{"formula": "ordered YOBr0.5I0.5", "sg": "P4mm", "xc": "GW (G₀W₀@HSE06)", "theoretical widest gap near the Fermi level [eV]": 5.434, "theoretical gap between filled and empty levels [eV]": 5.434}
{"formula": "SrBi2Al2O7", "sg": "R32", "case": "Ge substituting for Al, 1 in 8", "xc": "LAK", "remark": "doubtful: the moment doesn't fit the electron count, so bands are partly filled on this k-mesh", "theoretical widest gap near the Fermi level [eV]": 3.499, "theoretical gap between filled and empty levels [eV]": 0.000}
{"formula": "Ag2CuSnSe4", "sg": "I-42m", "xc": "DFT-r2SCAN", "formation energy [eV per atom]": -0.3}
{"formula": "ordered Cs0.5K0.5O4Cl", "sg": "R-3m", "xc": "MN12-SX", "theoretical band gap [eV]": 7.6}
{"formula": "RbAlS2", "sg": "C2", "case": "Zn-for-Al substitution (site 1 of 2), 12.5% Zn doping", "xc": "DFT-PBEsol", "net spin moment of the cell [μB]": 0.952, "largest spin moment on one atom [μB]": 0.101}
{"formula": "ordered Sn0.125Ge0.25Si0.625", "sg": "P-42m", "xc": "GFN1-xTB (tight binding)", "elastic constant C44 [GPa]": 44.55, "Poisson's ratio (Hill average)": 0.302, "Vickers hardness (empirical estimate) [GPa]": 5.466, "longitudinal speed of sound in a polycrystal [km/s]": 5.991, "transverse speed of sound in a polycrystal [km/s]": 3.192, "elastic Debye temperature [K]": 370.0}
{"formula": "MnN4H8Cl2", "sg": "C2/m", "case": "C substituting for N, 1 in 12", "xc": "DFT-HSE06", "lattice constant a [Å]": 9.113, "lattice constant b [Å]": 8.298, "lattice constant c [Å]": 4.272, "mean distance from the doped site to its 2 nearest neighbours [Å]": 1.088, "change in volume per atom [%]": -0.594}
{"formula": "Ni2PtF8(0 0 1) surface", "sg": "C2/m", "case": "8.3 Å thick film", "xc": "DFT-HSE06", "remark": "not the ground state", "surface energy [J/m²]": 0.1}
{"formula": "ZrRuRhGa(1 1 0) surface", "sg": "F-43m", "case": "6.6 Å thick film", "xc": "DFT-HSE06", "density of states within about 0.2 eV of the Fermi level [states/eV per atom]": 0.418}
{"formula": "PtAg2", "sg": "P2/m", "xc": "EAM (force field)", "volume [Å³ per atom]": 16}
{"formula": "Au2GeO3", "sg": "Cc", "xc": "DFT-PBEsol", "median energy of the optical transitions [eV]": 4.672}
{"formula": "ScZn2Ge", "sg": "P4/mmm", "case": "neutral H interstitial, 32-atom cell", "xc": "optPBE-vdW", "density of states within about 0.4 eV of the Fermi level [states/eV per atom]": 0.309}
{"formula": "CsTiTe2", "sg": "C2/c", "xc": "DFT-HSE06", "volume [Å³ per atom]": 43}
{"formula": "ordered Sn0.5Ge0.5S0.25Te0.75", "sg": "R3m", "case": "Al-for-Sn substitution (3-fold site), site fraction 1/8", "xc": "DFT-r2SCAN", "lattice constant a [Å]": 4.235, "lattice constant c [Å]": 43.37, "mean distance from the doped site to its 3 nearest neighbours [Å]": 2.316, "change in volume per atom [%]": -2.221}
{"formula": "V", "case": "(0001) film, about 11 Å thick, with Ti for the outermost V", "xc": "BEEF-vdW", "work function [eV]": 3.3}
{"formula": "V2Pd5(1 0 0) surface", "sg": "C2/c", "case": "12.1 Å thick film", "xc": "MEAM (force field)", "surface energy [J/m²]": 2.0}
{"formula": "Pd2Ag7", "sg": "P-62m", "case": "Cd substituting for Ag (13-fold site), 1 in 21", "xc": "r2SCAN+rVV10", "density of states within about 0.4 eV of the Fermi level [states/eV per atom]": 0.294}
{"formula": "ordered Cu2Zn0.5Hg0.5SnSe2Te2", "sg": "Amm2", "xc": "DFT-HSE06", "remark": "doubtful: it includes the strain energy of another functional's geometry", "formation energy [eV per atom]": -0.4}
{"formula": "Co8Au(0 0 1) surface", "sg": "I4/mmm", "case": "5.3 Å thick film", "xc": "HISS", "remark": "doubtful: it includes the strain energy of another functional's geometry", "surface energy [J/m²]": 1.3}
{"formula": "Sr2SeH2", "sg": "C2/m", "xc": "DFT-PBEsol", "remark": "doubtful: it relaxed to a cell whose proportions differ from the given one's by over 8%", "hole mass (harmonic mean over directions) [m_e]": 0.892}
{"formula": "GeSiC", "sg": "Cm", "xc": "DFT-PBEsol", "formation energy [eV per atom]": 0.4}
{"formula": "Pd5Se(0 1 0) surface", "sg": "C2/m", "case": "10.8 Å thick film", "xc": "SevenNet-0 (machine-learned potential)", "surface energy [J/m²]": 0.8}
{"formula": "ScMn2Al5", "sg": "I4/mmm", "case": "(100) surface, 9.8 Å film", "xc": "DFT-HSE06", "magnetic moment [μB per atom]": 0.9}
{"formula": "Pd2Ni6N(1 1 1) surface", "sg": "Fm-3m", "case": "12.7 Å thick film", "xc": "r2SCAN+rVV10", "density of states within about 0.2 eV of the Fermi level [states/eV per atom]": 1.245}